{"formula": "alpha-Al₂O₃", "sg": "R3̄c", "case": "Hf–Hf complex (Hf_Al–Hf_Al), charge 0, spin 1, about Ci symmetry, nucleus: Al with 6 O at 1.83 to 1.99 Å, 2.9 Å from the atom with the most spin, mean of 2 alike", "xc": "DD-PBE0 on HSE06 geometries", "remark": "the ground state is unsure; the isotropic part lacks core polarization", "²⁷Al isotropic hyperfine coupling constant [MHz]": 4.12, "²⁷Al anisotropic hyperfine constant b (A∥ = a + 2b) [MHz]": 0.37}